DFT results

When Si-N bond breaking in silicon nitride (modeled by the cluster Si(NHSiH<sub>3</sub>)<sub>2</sub>(OH)-NHSiH<sub>3</sub>) by H2O with assistance from F⁻ in aqueous solution (explicit solvation by 3 further H2O, 1 mol dm⁻³ etchant, by an associative mechanism) is calculated with ωB97M-V/SMD//B3LYP-D4 (remark: this method missed its lab check), the reactant complex (RC) electronic energy relative to infinitely separated reactants is -49.8 kJ/mol, the ΔE<sub>elec</sub> of TS1 (Si–O formation, H transfer) vs. separated reactants is 17.1 kJ/mol, the first-intermediate (adduct) electronic energy relative to the free reactants is -2.0 kJ/mol, the TS2 electronic energy (2 × H transfer, vs. free reactants) is 25.4 kJ/mol, the electronic energy change on forming the second intermediate (an adduct) from the isolated reactants is -41.0 kJ/mol and the third-step (Si–N bond scission) transition-state electronic energy relative to the reactants at infinite separation is -32.3 kJ/mol.
When gaseous Li(O2CH) (name: (formato)lithium) is calculated with ωB97M-V//ωB97X-D3(BJ) (remark: not checked against measurements; more diffuse functions might bind the anion more), the EA_ad is 0.04 eV and the vertical photodetachment energy of the anion is 0.05 eV.
When Ba on Ga's site in zinc-blende GaAs (F-43m) (charge -1, Ba relaxed off the site, no free-carrier scattering, 1e20 defects/cm³) is calculated with r²SCAN + T-matrix and Boltzmann transport (remark: this method missed its lab check on dopants that give free carriers; the defect's scattering is probably a little low; rough, as an atom is too loosely held to be harmonic), the mean phonon-defect scattering rate τ⁻¹ at 0.5 THz from the force-constant perturbation V<sub>K</sub> alone is 1.7 ns⁻¹, the mean phonon-defect scattering rate τ⁻¹ at 1 THz from the force-constant perturbation V<sub>K</sub> alone is 32 ns⁻¹, the mean phonon-defect scattering rate τ⁻¹ at 1.5 THz from the force-constant perturbation V<sub>K</sub> alone is 81 ns⁻¹, the mean phonon-defect scattering rate τ⁻¹ at 2 THz from the force-constant perturbation V<sub>K</sub> alone is 110 ns⁻¹, the mean phonon-defect scattering rate τ⁻¹ at 3 THz from the force-constant perturbation V<sub>K</sub> alone is 73 ns⁻¹ and the mean phonon-defect scattering rate τ⁻¹ at 4 THz from the force-constant perturbation V<sub>K</sub> alone is 21 ns⁻¹.
When Br⁺ elimination from FeBr(CO)⁺ in vacuum to yield Fe(CO) is calculated with ωB97M-V//ωB97X-D3(BJ) (remark: not checked against measurements; a ground state's spin is unsure), the fragmentation energy at 0 K is 8.05 eV.
We ran ωB97M-V//r²SCAN+rVV10 on the reaction OH* + aniline → NHPh* + H2O on Si0.5Ge0.5(100), with OH on each dimer's Si and H on its Ge, on alternate sides of the row (supercell area of 1.22 nm²) (remark: not checked against measurements; one random arrangement of the alloy) and found that its reaction energy to the adsorbed products, relative to the separated reactants is -0.60 eV, its ΔE<sub>r</sub> for non-interacting reactants going to non-interacting products is 0.03 eV and its desorption energy E<sub>des</sub> of the gas-phase product is 0.63 eV.
When a single Pb atom on freestanding graphene containing a 21.8° tilt grain boundary composed of 5-7 rings (at the site where it adsorbs) is calculated with r²SCAN+rVV10, the QTAIM charge of Pb is 0.48 e and the minimum Pb–C separation is 2.60 Å.
When the reaction TiCl4* + SiCl3* → TiCl3* + SiCl4* on Si-terminated C49-TiSi2(021) (axes a < c < b) is calculated with harmonic transition-state theory on r²SCAN+rVV10//rev-vdW-DF2 (remark: the same calculation in rev-vdW-DF2 missed its lab check on barriers; the path may rise further; only an estimate, as no saddle converged; further bonds break past the saddle), the common logarithm of the rate constant of the forward reaction in s⁻¹ per site, at 200 °C and unit coverages is 11.7, the common logarithm of the rate constant of the forward reaction in s⁻¹ per site, at 300 °C and unit coverages is 11.8 and the common logarithm of the rate constant of the forward reaction in s⁻¹ per site, at 400 °C and unit coverages is 11.8.
We ran r2SCAN meta-GGA on oxygen vacancy in 1:1:2 amorphous In-Ga-Zn oxide (In:Ga:Zn cation ratio) (model 2 (162 atoms/cell), Fermi level at E<sub>C</sub>, reservoir ½O<sub>2</sub>) (remark: a learned potential made the glass; not checked against measurements) and found that its E<sub>form</sub>,min + E<sub>mig</sub> (long-range), charge +2 is 3.24 eV.
When a free-standing (100) slab, 2.31 nm thick, of Ir (Fm-3m) (12-monolayer film, J ∥ [011], 300 K) is calculated with RPBE on rescaled r²SCAN geometries (remark: not checked against measurements), the ballistic conductance normalised to width is 48.6 G₀/nm, the ballistic conductance per unit cross-sectional area is 1.62 ×10¹⁵ S/m², the ballistic conductance per unit area relative to bulk is 0.810 and the σ/σ<sub>bulk</sub> (same constant τ) is 0.664.
We ran r²SCAN+rVV10 on polar orthorhombic (Pca21) Hf<sub>0.5</sub>Zr<sub>0.5</sub>O<sub>2</sub> with La on 6.25% of the cation sites and compensating vacancies on 1.56% of the O sites ((001) film, -3% biaxial strain, Hf<sub>15</sub>Zr<sub>15</sub>La<sub>2</sub>O<sub>63</sub> SQS cell, single domain, axis 1 = long axis, axis 3 ∥ P (fluorite reference)) (remark: not checked against measurements; functionals disagree widely) and found that its effective thin-film piezoelectric coefficient d<sub>33</sub>,f (substrate-clamped, along the surface normal) is -1.26 pm/V.
We ran r2SCAN meta-GGA on polar orthorhombic (Pca21) ZrO2 with Mg on 3.12% of the cation sites and compensating vacancies on 1.56% of the O sites ((001) film at -3% biaxial strain, one quasi-random Zr31MgO63 cell, uniform polarization reversal with oxygen crossing the cation planes, through Pbcm) (remark: the same calculation in r2SCAN+rVV10 missed its lab check; real films switch at far lower fields) and found that its intrinsic coercive field from the maximum slope of the switching path, forward is 15.3 MV/cm and its backward-switching intrinsic E<sub>c</sub>, from the steepest gradient of the energy–polarization path is 16.1 MV/cm.
When a Zn atom (bonded to 5 O; 3.98 Å from the defect) at an O vacancy (charge 0; the missing O was bonded to 2 In and 2 Zn; nearest metals Zn at 1.8 Å, In at 1.9 Å, Zn at 2.2 Å, In at 2.5 Å and In at 2.9 Å) in amorphous InGaZnO_x (In/Ga/Zn molar ratio 2/1/2) is calculated with r2SCAN meta-GGA (remark: not checked against measurements; a learned potential made the glass; it may ionize in a larger cell; with the core hole its sign may differ), the initial-state Zn 1s binding energy relative to the average for zinc in the defect-free film is -0.38 eV and the initial-state ΔBE(Zn 1s) vs. the same atom without the defect is -0.01 eV.
We ran HSE06 (relaxed in HSE06) on interstitial O in amorphous InGaZnO4 of low density (5.53 g/cm³) (at a site where it rests at charge 0 as a peroxide ion, with O bonded to Ga at 1.87 Å, Zn at 1.95 Å, and O bonded to Zn at 1.96 Å, Zn at 2.19 Å, Fermi level at the conduction band minimum, against ½O2) (remark: a learned potential made the glass; not checked against measurements, and a related check on crystals missed; one site in one model; the glass itself moved as HSE06 relaxed it) and found that its formation energy of the defect in the -1 charge state is -0.10 eV and its formation energy of the defect in the -2 charge state is -1.03 eV.
When SiIN(C(CH3)(NCH(CH3)2))(CH(CH3)2) adsorbed on Ni-terminated δ-Ni2Si(100) (axes b < a < c) is calculated with r²SCAN+rVV10//rev-vdW-DF2 (remark: the same calculation in rev-vdW-DF2 missed its lab check), the formation energy with gas-phase CH<sub>4</sub>, NH<sub>3</sub>, SiH<sub>4</sub>, HI and H<sub>2</sub> molecules as reference is 3.45 eV.
We ran LDA on PBEsol geometries on Al lattice sites left vacant at random in LuAl<sub>3</sub> (Pm-3m) (5.8 defects per 100 lattice sites, i.e. 8% of the Al sublattice) and found that its g(E<sub>F</sub>), electronic density of states per atom at the Fermi level is 0.35 states/(eV atom).
When the reaction O-H* + Hf(NMe2)4 → O-Hf(NMe2)3* + HNMe2 (Hf(NMe2)4 = tetrakis(dimethylamido)hafnium) at a full inhibitor layer of acetylacetone (enol) (bound by Hacac + OH* → C5H7O2* + H2O; 3.1 per nm²) on amorphous Ta<sub>2</sub>O<sub>5</sub> with 4.7 OH per 100 Å² of surface (supercell area of 1.27 nm²) is calculated with rev-vdW-DF2//r²SCAN+rVV10 (remark: not checked against measurements; one patch of a glass that a learned potential made; the slab has a lower form), the reaction energy to the adsorbed products, relative to the separated reactants is -1.00 eV.
We ran optB88-vdW//rev-vdW-DF2 on CH<sub>2</sub>CH* decomposition to CH<sub>2</sub>* and CH* over the Si-terminated (210) facet of TiSi (lattice parameters ordered b < c < a) (remark: the same calculation in rev-vdW-DF2 missed its lab check) and found that its energy barrier for the surface reaction from the adsorbed initial state is 1.51 eV.
When 5L-MoS<sub>2</sub> in the AbA BcB AbA CaC AcA configuration (stacking sequence read from the bottom up, capital letters denote anions) is calculated with r²SCAN+rVV10 (remark: not checked against measurements), the conduction band minimum at K relative to the top vacuum level is -4.387 eV, the proportion of the conduction-band-edge state localised in layer 1 from the bottom is 0.00 %, the proportion of the conduction-band-edge state localised in layer 2 from the bottom is 0.00 %, the proportion of the conduction-band-edge state localised in layer 3 from the bottom is 0.00 %, the proportion of the conduction-band-edge state localised in layer 4 from the bottom is 100 % and the proportion of the conduction-band-edge state localised in layer 5 from the bottom is 0.00 %.
We ran PBEsol on HSE06 geometries on a Ca-on-In substitution (Ca<sub>In</sub>) in c-In<sub>2</sub>O<sub>3</sub> (charge +1, spin 1, on the In site with 6 O at a mean 2.18 Å, about Ci symmetry, nucleus: In with 5 O at 2.08 to 2.21 Å, 2.55 Å from the atom with the most spin, mean of 2 alike) (remark: a lower, rearranged state exists) and found that its ¹¹⁵In nuclear quadrupole coupling constant is 96.5 MHz and its spin-up minus spin-down electron count in the atom's Voronoi cell is -0.002 electrons.
When vacancy-assisted Cu migration in Nb<sub>2</sub>N (P-31m) (Nb-site substitutional–vacancy pair, vacancy also on the Nb site) is calculated with HSE06 on r²SCAN geometries (remark: not checked against measurements; a hybrid on so coarse a k-mesh is unreliable in a metal; activation energies built on it missed their lab check), the in-plane migration barrier, (001) plane is 2.93 eV and the highest saddle-point energy for solute jumps, relative to the most stable solute–vacancy pair is 2.93 eV.
When the Σ9 (221)[1-10] symmetric tilt grain boundary in diamond-cubic Ge is calculated with r2SCAN meta-GGA, the nearest-neighbor Ge-Ge distance is 2.41 Å.
When the gas-phase abstraction Ni(EtCp)2 + H → Ni(cyclo[C(CHCH3)CHCHCHCH])(EtCp) + H2 is calculated with PBE0-D3(BJ)//ωB97X-D3(BJ) (remark: the same calculation in ωB97M-V missed its lab check on activation energies), the Δ‡H at 298 K (doublet PES, referenced to separated reactants) is 45.9 kJ/mol.
We ran detailed balance with unit sticking on RPBE//rev-vdW-DF2 on CH<sub>3</sub>NH<sub>2</sub>/NiSi<sub>2</sub>(111) (Si-terminated) (remark: the same calculation in rev-vdW-DF2 missed its lab check on binding energies) and found that its log10 k<sub>des</sub> (s⁻¹) at 200 °C is 12.2, its log10 k<sub>des</sub> (s⁻¹) at 300 °C is 12.9 and its log10 k<sub>des</sub> (s⁻¹) at 400 °C is 13.4.
When atomic chlorine adsorbate on unpassivated MgO(100) (adsorbate density 0.71 nm^-2) is calculated with ωB97M-V//r²SCAN+rVV10 (remark: not checked against measurements), the E<sub>slab</sub>+ads − E<sub>slab</sub> − E<sub>ads</sub>,free is -1.12 eV and the E<sub>ads</sub> (vs. ½ Cl<sub>2</sub>) is 0.13 eV.